Computed values

Task: estimate the r2SCAN meta-GGA result for ordered V5Ge1.5Si1.5 in Fmm2.
Answer: mean surface energy of the equilibrium shape 2.276 J/m², share of the equilibrium shape on its main form of face 30 %, flatness of the equilibrium shape 1.13, elongation of the equilibrium shape 1, sphericity of the equilibrium shape 0.97 and formation energy of a 5 nm particle -0.304 eV per atom